Calculated properties

elpasolite AlNaK2H6 | r2SCAN meta-GGA | theoretical density 1.72 g/cm3 | energy relative to competing phases -31 meV per atom | E_coh 2.39 eV/atom
Lu2GeMoO8 (#82) | HSE06 hybrid DFT | calculated smallest direct band-gap energy Eg,dir 3.93 eV
BeGeAs2 (I-42d) | r2SCANh | calculated smallest direct band-gap energy Eg,dir 1.83 eV | theoretical density 4.89 g/cm3 | energy relative to competing phases -68 meV per atom
YbHCl (P4/nmm) | r2SCAN meta-GGA | shear modulus 31.7 GPa | modulus of elasticity 78 GPa
Mn2(CO3)(SO3) (Pmc21) | r2SCAN+U | calculated smallest direct band-gap energy Eg,dir 4.29 eV
Ho5O5Br3Cl2 (#166) | r2SCAN+rVV10 (remark: 4f moments left out) | magnetic moment per atom 0.00 μ_B/atom
RbSb (P212121) | diffusion Monte Carlo on cohesion (with LDA's fixed nodes, against r2SCAN+rVV10) | ΔE_coh (DMC − DFT) -0.11 eV/atom
PbY (#123) | r2SCAN meta-GGA (remark: the magnetic order is undecided) | maximum on-site magnetic moment 0.36 μ_B | spontaneous magnetization 0.00 T | absolute DOS spin polarization at EF 0.0 % | energy change from FM to the most stable non-FM ordering -3 meV per magnetic atom